According to DFT-r2SCAN, the (1 1 0) facet of potassium orthovanadate (space group P213) has an ionisation energy of 5.34 eV.

According to r²SCAN+rVV10, the (0 1 0) facet of SrAg2SnSe4 (space group I222) has an ionisation energy of 5.52 eV.

According to DFT-r2SCAN, the (110) surface of InAlBi2 (space group I-42d) has an ionisation energy of 4.39 eV.

According to DFT-r2SCAN, the (3 0 -1) facet of Mg2Ge2AsP3 (space group C2) has an ionisation energy of 5.39 eV.

According to r²SCAN+rVV10, the (111) surface of cubic ZrO2 (space group Fm-3m) has an ionisation energy of 7.21 eV.

At the DFT-r2SCAN level, the (10-14) facet of ScGa(BO3)2 (space group R-3) shows an ionisation energy of 7.35 eV.

According to DFT-r2SCAN, the (0001) surface of Sc2SiI2 (space group R-3m) has an ionisation energy of 4.65 eV.

At the DFT-r2SCAN level, the (0 1 1) facet of sodium hexafluoroindate (space group P21/c) shows an ionisation energy of 7.80 eV.

At the DFT-r2SCAN level, the (100) surface of MgSn2O3 (space group Cmcm) shows an ionisation energy of 4.74 eV.

According to DFT-r2SCAN, the (1 0 0) facet of SrLa2WO7 (space group P21/c) has an ionisation energy of 3.97 eV.

According to r²SCAN+rVV10, the (10-11) surface of ternary skutterudite Ge3Ir2S3 (space group R-3) has an ionisation energy of 4.91 eV.

At the r²SCAN+rVV10 level, the (110) surface of Y3GaO6 (space group Cmc21) shows an ionisation energy of 5.63 eV.

At the r²SCAN+rVV10 level, the (1 1 0) facet of gamma-lithium metaborate shows an ionisation energy of 6.81 eV.

At the DFT-r2SCAN level, the (0001) surface of Al2CS (space group P-3m1) shows an ionisation energy of 5.84 eV.

At the DFT-r2SCAN level, the (10-14) facet of Ba3SrNb2O9 (space group P63/m) shows an ionisation energy of 5.00 eV.

According to r²SCAN+rVV10, the (110) surface of BrF3 (space group Cmc21) has an ionisation energy of 7.81 eV.

At the r²SCAN+rVV10 level, the (0 0 1) facet of Ca4CoNi2C5 (space group C2/m) shows an ionisation energy of 2.11 eV.

At the r²SCAN+rVV10 level, the (2 1 0) facet of LiYbSb (space group Pnma) shows an ionisation energy of 3.33 eV.

At the DFT-r2SCAN level, the (0 1 0) facet of K2ZnS2 (space group Ibam) shows an ionisation energy of 3.87 eV.

According to DFT-r2SCAN, the (1 0 0) facet of CdAsP (space group Pna21) has an ionisation energy of 4.81 eV.

According to DFT-r2SCAN, the (1 1 0) facet of MgCo2Mn2O8 (space group Imm2) has an ionisation energy of 5.88 eV.

According to DFT-r2SCAN, the (010) surface of ScAl3N4 (space group Cm) has an ionisation energy of 5.01 eV.

At the DFT-r2SCAN level, the (0001) surface of LiTbSe2 (space group R-3m) (remark: 4f levels left out) shows an ionisation energy of 4.73 eV.

At the r²SCAN+rVV10 level, the (10-10) facet of CaScSbTe (space group P63mc) shows an ionisation energy of 4.67 eV.